Calculated properties

compound  space group  method  theoretical band gap [eV]
CaLaRu2Ge2  Pmma  DFT-r2SCAN  0.00
RbBa16V7I48  P-1  r2SCAN+U+rVV10  0.00
Ga2SbAsSe2  Pbam  DFT-r2SCAN  1.67
Li6O2Te  Pnma  DFT-r2SCAN  4.29
SrSn3Nb8O24  C2  DFT-HSE06  2.82
Ni6BiSb5 (nickel bismuth antimonide)  P-62m  DFT-r2SCAN  0.00
Li9Sr8MgGa8Al12Si2N31  P1  DFT-HSE06  3.45
Mg12BeS13 (magnesium beryllium sulfide)  R3  r2SCANh  4.78
Cu24AsSe11  P1  DFT-r2SCAN  0.00
BeZnSi2As4  I-42m  DFT-HSE06  1.16
W3C2O2  R-3m  DFT-r2SCAN  0.00
skutterudite Sn3Ir2S3  -  an optimally tuned hybrid with spin-orbit coupling  1.27
chalcopyrite In0.5Al0.5As  -  an optimally tuned hybrid with spin-orbit coupling  1.60
LaAg16Ga8Al7Se32  P-4  HSEsol  1.80
PbZr2O6 (lead zirconium oxide)  P21/c  DFT-HSE06  2.22
Na26InNb7O32 (sodium indium niobium oxide)  P1  DFT-HSE06  4.33